First-principles data

r2SCANh gives MgAl2O4 spinel (Fd-3m) a θ<sub>Debye</sub> of 866 K. Experimentally, MgAl2O4 (Fd-3m) has a Debye temperature of 863 K (spinel, single crystal, 298 K, from elastic constants, Hill average from single-crystal elastic constants, ultrasonic pulse).